{"compound": "intermetallic CrRu₅", "space_group": "Cm", "system": "neutral ruthenium vacancy (site 2 of 5), 36-atom cell, Cr-rich", "method": "r2SCAN meta-GGA", "defect formation energy [eV]": 2.75}
{"compound": "intermetallic ZnIn₂", "space_group": "Fm-3m", "system": "neutral zinc antisite on the indium site, 24-atom cell, Zn-rich", "method": "r2SCAN+rVV10", "defect formation energy [eV]": 0.33}
{"compound": "ordered Sn₀.₃₇₅Ge₀.₆₂₅Se₀.₂₅Te₀.₇₅", "space_group": "Cm", "system": "neutral tin vacancy (site 3 of 3), 48-atom cell, from the pure elements", "method": "PET-OMat-S (machine-learned potential)", "defect formation energy [eV]": 0.49}
{"compound": "ordered TaWS₀.₅Se₃.₅", "space_group": "P3m1", "system": "neutral tungsten vacancy (next to 6 Se), 48-atom cell, from the pure elements", "method": "r2SCAN+rVV10", "remark": "doubtful: it includes the strain energy of another functional's geometry", "defect formation energy [eV]": 4.84}
{"compound": "hafnium zirconium niobium sulfide HfZrNbS₆", "system": "neutral niobium antisite on the zirconium site in a sheet, 36-atom cell, from the pure elements", "method": "r2SCAN meta-GGA", "defect formation energy [eV]": 1.70}
{"compound": "Cu₂PtC₆N₈H₆", "space_group": "P-3m1", "system": "neutral copper vacancy, 69-atom cell, from the pure elements", "method": "SevenNet-0 (machine-learned potential)", "remark": "doubtful: it includes the strain energy of another functional's geometry", "defect formation energy [eV]": 1.63}
{"compound": "intermetallic Au₂Ni₃Sn₂", "space_group": "R-3m", "system": "neutral native gold interstitial, 28-atom cell, from the pure elements", "method": "MS-B86bl", "remark": "doubtful: it includes the strain energy of another functional's geometry", "defect formation energy [eV]": 0.89}
{"compound": "intermetallic Y₂Pt₃ZnGa₄", "space_group": "P-4m2", "system": "neutral zinc antisite on the yttrium site, 30-atom cell, from the pure elements", "method": "r2SCAN meta-GGA", "defect formation energy [eV]": 3.65}